Simulation summary

NbInO2 (R-3m) by r²SCAN -> lowest zone-centre optic mode frequency (negative when imaginary) 46.32 cm-1